Computed values

We ran DFT (PBEsol) on a neutral Sb vacancy in La4SSbSe2 (Imma) (32-atom cell, from the pure elements) and found that its formation energy is 3.05 eV. We ran hybrid DFT (HSE06) on a neutral Ga vacancy in Fe4Ga2Ni (R-3m) (28-atom cell, from the pure elements) (remark: doubtful: it includes the strain energy of another functional's geometry) and found that its formation energy is 1.74 eV.